Au(001) on MgO(110) (rock salt structure) by r2SCAN+rVV10 (remark: this method failed a lab check: a work of adhesion's change between two substrates) -> work of separation 1.38 J/m², work of adhesion (at most twice the metal's surface energy) 1.38 J/m², contact angle 91 degrees [experiment: Au on MgO: work of adhesion 0.67 J/m² ((100) face, solid metal particles, ultrahigh vacuum, HRTEM particle shape)]
H interstitial defect at the TiSi2 (C54)(311) / Si(111) interface, 0.43×10¹⁴ per cm² by r2SCAN (remark: the contact is strongly strained; an idealized interface; this method failed its lab check) -> segregation energy (from the interior of Si) -1.41 eV, segregation energy (from the interior of C54-TiSi2) -0.25 eV
PdSe2 monolayer on a Zr (0001) electrode by r2SCAN+rVV10 with HSE06 band edges (remark: the sheet didn't stay whole; this method failed a lab check: a barrier's change between two contacts, against spectra) -> electron barrier 1.346 eV, hole barrier 0.899 eV
orthorhombic CaAg (010)/hexagonal CaIn2P2 (10-12) by r2SCAN+rVV10 with HSE06 band edges (remark: this method failed a lab check: a barrier's change between two metals on one substrate) -> electron barrier 1.11 eV, hole barrier 0.03 eV
crystalline V3YN4 on amorphous ZrO2 with 2 O/nm² between them by r2SCAN (remark: a learned potential made the glass) -> work function of the parted electrode 4.167 eV, unrelaxed work of separation 3.133 J/m²
orthorhombic Co2Si (001) on a hexagonal GaS (0001) substrate by r2SCAN+rVV10 (remark: this method failed a lab check: work of separation) -> work of separation 0.62 J/m²
Al in place of Ga or In at the interface of TiN(001) on In0.5Ga0.5As(001), 1.44×10¹⁴ per cm² by r2SCAN (remark: an idealized interface; this method failed its lab check on Si and Ge) -> energy relative to the main interface site (in place of In, in the interior of In0.5Ga0.5As) 0.15 eV, energy relative to the main interface site (in place of Ga, in the interior of In0.5Ga0.5As) 0.10 eV, energy relative to the main interface site (in place of Ga, in the sixth atomic layer of In0.5Ga0.5As) 0.10 eV, energy relative to the main interface site (in place of In, in the fourth atomic layer of In0.5Ga0.5As) 0.00 eV, energy relative to the main interface site (in place of Ga, in the fourth atomic layer of In0.5Ga0.5As) 0.10 eV, energy relative to the main interface site (in place of Ga, in the second atomic layer of In0.5Ga0.5As) 0.16 eV
In0.125Ga0.875As0.5625P0.4375–In0.6875Al0.0625Ga0.25P heterointerface, pseudomorphic on GaAs(001) by HSE06 + SOC -> electron barrier from the first layer into the second -0.050 eV, hole barrier from the first layer into the second 0.270 eV, calculated first layer's gap 1.559 eV, calculated second layer's gap 1.779 eV
cubic TaN (100) on a tetragonal CdGeAs2 (101) substrate by r2SCAN+rVV10 (remark: this method failed a lab check: work of separation) -> work of separation 0.97 J/m²
cubic LaRh2 (110) on a cubic CdSe (110) substrate by r2SCAN+rVV10 (remark: this method failed a lab check: work of separation) -> work of separation 1.96 J/m²
orthorhombic YF3 (010) on a cubic RuAl (100) substrate by r2SCAN+rVV10 (remark: an idealized interface; this method failed its lab check) -> inverse interface capacitance with relaxed ions 0.2 m²/F, added equivalent oxide thickness with relaxed ions 0.1 Å
In0.1875Ga0.8125Sb–In0.4375Al0.5625Sb heterointerface, pseudomorphic on In0.375Ga0.625Sb(001) by HSE06 + SOC -> electron barrier from the first layer into the second 0.660 eV, hole barrier from the first layer into the second 0.277 eV, calculated first layer's gap 0.209 eV, calculated second layer's gap 1.146 eV
tetragonal TaAs (001)/tetragonal BaCu2O2 (001) by r2SCAN+rVV10 with HSE06 band edges (remark: this method failed a lab check: a barrier's change between two metals on one substrate) -> electron barrier 0.44 eV, hole barrier 2.14 eV
orthorhombic Cr3C2 (001) on a cubic YB6 (110) substrate by r2SCAN+rVV10 -> work of separation 3.94 J/m², shortest distance across 1.57 Å, contact potential -0.77 eV
orthorhombic NiSi (001) on a rhombohedral RhF3 (01-12) substrate by r2SCAN+rVV10 -> shortest distance across 1.80 Å, interface dipole -3.17 eV
orthorhombic Sr3P4 (010) on a tetragonal BaSe3 (101) substrate by r2SCAN+rVV10 -> work of separation 0.85 J/m², shortest distance across 2.34 Å, interface dipole -0.45 eV
monolayer α-In2Se3 (tetrahedral In down) on W(110) by r2SCAN+rVV10 with HSE06 band edges (remark: the sheet didn't stay whole; this method failed a lab check: a barrier's change between two contacts, against spectra) -> electron barrier 0.502 eV, hole barrier 1.036 eV
trigonal Sc2C (0001) on a hexagonal WSe2 (0001) substrate by r2SCAN+rVV10 -> shortest distance across 2.83 Å, interface dipole 0.09 eV
Ga2AsSb (001)–NiP interface by r2SCAN -> interface energy 0.97 J/m²
cubic LaPb3 (111) on a hexagonal InN (0001)A substrate by r2SCAN+rVV10 (remark: this method failed a lab check: work of separation) -> work of separation 2.72 J/m²
Al in place of Ga at the interface of Pd(001) on GaAs(001), 1.56×10¹⁴ per cm² by HSE06 (remark: an idealized interface; the same calculation in r2SCAN failed its lab check on Si and Ge) -> electron barrier 0.79 eV, hole barrier 0.56 eV
Au (001) on KCl (001) by r2SCAN+rVV10 with HSE06 band edges -> electron barrier 3.44 eV
4H-SiC (0001)–TaPt3 interface by r2SCAN -> interface energy 1.28 J/m²
R-3m GeSb2Te4(0001) on I41/a CaZnF4(001) by r2SCAN+rVV10 -> work of separation 0.26 J/m², shortest distance across 3.15 Å, interface dipole -0.06 eV
I222 Ag2BaSnSe4(001) on Pna21 MgSiN2(010) by r2SCAN+rVV10 -> work of separation 0.99 J/m², shortest distance across 2.10 Å, interface dipole 0.00 eV
IrGa on β-Ga2O3(001) by r2SCAN -> interface energy 0.84 J/m²
tetragonal Hf3Ge2 (110) on an orthorhombic Al2TiO5 (010) substrate by r2SCAN+rVV10 (remark: this method failed a lab check: work of separation) -> work of separation 2.63 J/m²
amorphous Al2O3–Pt3Si interface by r2SCAN with HSE06 band edges (remark: a learned potential made the glass; doubtful) -> hole barrier 3.316 eV
hexagonal Ti2InN (0001) on a trigonal SrMg2Bi2 (0001) substrate by r2SCAN+rVV10 -> shortest distance across 2.90 Å, interface dipole 2.14 eV
cubic InAs (110) on a tetragonal InGaSb2 (100) [zincblende (110)] substrate by r2SCAN+rVV10 with HSE06 band edges (remark: not checked against measurements) -> valence offset (film less substrate) -0.64 eV, conduction offset (film less substrate) -0.46 eV
tetragonal CuGaTe2 (110) on a cubic InAs (110) substrate by r2SCAN+rVV10 (remark: this method missed its lab check) -> conduction offset (film less substrate) 1.09 eV
hexagonal Zn (0001) on a tetragonal Rb2HgO2 (001) substrate by r2SCAN+rVV10 (remark: this method failed a lab check: work of separation) -> work of separation 0.28 J/m²